DFT results

Q: What does DFT-PBEsol give for ordered Ga0.5Al0.375In0.125As0.75Sb0.25 in Cm (ε_[100] = +1.2%, uniaxial) (remark: doubtful: the gap is so narrow that the bands may be inverted)?
A: The harmonic mean of the directional hole effective masses is 0.274 mₑ.

Q: What does DFT-r2SCAN give for BaBi2In2O7 in R32 (remark: doubtful)?
A: The harmonic mean of the directional hole effective masses is 3.047 mₑ.

Q: What does SCAN+rVV10 give for Pb3GeS2SeTe in I4mm?
A: The harmonic mean of the directional hole effective masses is 0.326 mₑ.

Task: estimate the DFT-r2SCAN result for alpha-Mg2C3 (at 3 GPa) (remark: doubtful).
Answer: harmonic mean of the directional hole effective masses 1.242 mₑ

Task: estimate the DFT-r2SCAN result for BaHfSb2O8 in C2/m (+0.75% biaxial strain in the (001) plane) (remark: doubtful).
Answer: harmonic mean of the directional hole effective masses 3.549 mₑ

Q: What does DFT-r2SCAN give for AgYTe2 in I-42d (remark: doubtful)?
A: The harmonic mean of the directional hole effective masses is 1.366 mₑ.

Task: estimate the r2SCAN+SOC result for hexagonal SrNiO3 (biaxially strained by +2.4% in the (11-20) plane) (remark: doubtful).
Answer: harmonic mean of the directional hole effective masses 3.977 mₑ

Task: estimate the DFT-r2SCAN result for GaN in P42/mnm.
Answer: harmonic mean of the directional hole effective masses 0.880 mₑ, isotropic shear modulus μ (Hill approximation) 88.81 GPa, isotropic Young's modulus in the Voigt–Reuss–Hill (VRH) scheme 229.7 GPa, elastic stiffness coefficient c11 257.9 GPa and elastic stiffness coefficient c12 143.4 GPa
In the lab, GaN (P63mc) shows a shear modulus of 120 GPa (isotropic average). In the lab, GaN (hexagonal, P63mc) shows a Young's modulus of 305 GPa (Voigt average of measured single-crystal stiffnesses). In the lab, GaN (wurtzite, P63mc) shows a hole mass of 0.8 m_e.